{"compound": "Cs2MgZnAg2S4", "space_group": "C222", "method": "r2SCAN meta-GGA", "formation enthalpy [eV/atom]": -1.07}
{"compound": "Cs2SnHgBr6", "space_group": "R-3", "method": "DFT (PBEsol)", "formation enthalpy [eV/atom]": -1.26}
{"compound": "Fe3 N2", "space_group": "Pnma, #62", "method": "AM05", "remark": "doubtful: it includes the strain energy of another functional's geometry", "formation enthalpy [eV/atom]": -0.06}
{"compound": "MgCd3HgSeTe4", "space_group": "P1", "method": "PET-OMat-S+D3(BJ) (machine-learned potential)", "formation enthalpy [eV/atom]": -0.43}
{"compound": "As3 B2 Ga1 In1 Sb1", "space_group": "P1, #1", "method": "OFR2", "remark": "doubtful: it includes the strain energy of another functional's geometry", "formation enthalpy [eV/atom]": 0.07}
{"compound": "Ca3 Ni7 Si2", "space_group": "R3̄m, #166", "method": "optB86b-vdW", "remark": "doubtful: it includes the strain energy of another functional's geometry", "formation enthalpy [eV/atom]": -0.44}
{"compound": "Rh4 Sc1", "space_group": "I4/m, #87", "method": "HSE06 hybrid DFT", "remark": "doubtful: it includes the strain energy of another functional's geometry", "formation enthalpy [eV/atom]": -0.53}
{"compound": "PtNi3", "space_group": "I4/mmm", "method": "HSE06 hybrid DFT", "remark": "doubtful: it includes the strain energy of another functional's geometry", "formation enthalpy [eV/atom]": -0.22}
{"compound": "Y4RuIr2", "space_group": "R-3m", "method": "BLYP", "remark": "doubtful: it includes the strain energy of another functional's geometry", "formation enthalpy [eV/atom]": -0.84}
{"compound": "Ir2 Si2 Sr1", "space_group": "I4/mmm, #139", "method": "HSE06 hybrid DFT", "remark": "doubtful: it includes the strain energy of another functional's geometry", "formation enthalpy [eV/atom]": -0.99}
{"compound": "cubic NaO₃Cl", "method": "MACE-MPA-0 (machine-learned potential)", "formation enthalpy [eV/atom]": -0.86, "lab value": "formation enthalpy = -365.8 kJ/mol (cubic)"}
{"compound": "Ga5 Zn3", "space_group": "R3̄m, #166", "method": "HSE06 hybrid DFT", "formation enthalpy [eV/atom]": 0.05}
{"compound": "V3GaC", "space_group": "Cmcm", "method": "r2SCAN+SOC", "remark": "doubtful: it includes the strain energy of another functional's geometry", "formation enthalpy [eV/atom]": -0.51}
{"compound": "Al1 Cu4 Y5", "space_group": "P4/mmm, #123", "method": "PET-OMat-S (machine-learned potential)", "formation enthalpy [eV/atom]": -0.29}
{"compound": "Ag1 Al2 Au2 Sr1", "space_group": "P3̄m1, #164", "method": "r2SCAN meta-GGA", "formation enthalpy [eV/atom]": -0.56}
{"compound": "Au1 Ga2 La1", "space_group": "Cmcm, #63", "method": "rev-vdW-DF2", "remark": "doubtful: it includes the strain energy of another functional's geometry", "formation enthalpy [eV/atom]": -0.71}
{"compound": "Mg1 Rh1 Zr1", "space_group": "Pnma, #62", "method": "r2SCAN-L", "remark": "doubtful: it includes the strain energy of another functional's geometry", "formation enthalpy [eV/atom]": -0.55}
{"compound": "Fe1 Ru1 Ti6", "space_group": "I4/mmm, #139", "method": "PET-OMat-S (machine-learned potential)", "formation enthalpy [eV/atom]": -0.26}
{"compound": "RbScTe2", "space_group": "R-3m", "method": "r2SCAN meta-GGA", "formation enthalpy [eV/atom]": -1.48}
{"compound": "BaAu2GaAl", "space_group": "P4/nmm", "method": "HSE06 hybrid DFT", "remark": "doubtful: it includes the strain energy of another functional's geometry", "formation enthalpy [eV/atom]": -0.59}
{"compound": "smirnite (Bi₂TeO₅)", "method": "HSE06+D3(BJ)", "remark": "doubtful: it includes the strain energy of another functional's geometry", "formation enthalpy [eV/atom]": -1.17}
{"compound": "Hg1 Mg1 Se4 Zn2", "space_group": "Cm, #8", "method": "DFT (PBEsol)", "formation enthalpy [eV/atom]": -0.66}
{"compound": "Mo1 S3 W1", "space_group": "Pm, #6", "method": "SOGGA11", "formation enthalpy [eV/atom]": -0.60}
{"compound": "P1 Pd1 Sr1", "space_group": "Amm2, #38", "method": "MACE-MPA-0 (machine-learned potential)", "formation enthalpy [eV/atom]": -1.02}